Calculated properties

## tetragonal VGeP (space group No. 129)
PET-MAD-S 1.6 (machine-learned potential) results
E_f: -0.30 eV per atom

## rhombohedral CdIn2SiO6 (space group No. 148)
optB88-vdW results
remark: doubtful: it includes the strain energy of another functional's geometry
E_f: -1.91 eV per atom

## tetragonal MgAl2Se4 (space group No. 121)
PBEsol results
E_f: -0.93 eV per atom

## AcCuTeO6 (space group P312)
HSE06 results
E_f: -1.65 eV per atom

## trigonal Li2SiF6 (space group No. 162)
SevenNet-0 (machine-learned potential) results
E_f: -3.06 eV per atom
experiment: Li2SiF6 (P321): formation enthalpy -704.4 kcal/mol (298 K)

## trigonal TaNb2W3C3 (space group No. 156)
PBEsol results
E_f: -0.36 eV per atom

## AlGa3Se4F4 (space group P3m1)
PBEsol+D3 results
E_f: -1.52 eV per atom

## rhombohedral CaMgBiI (space group No. 166)
PBEsol+D3 results
E_f: -1.15 eV per atom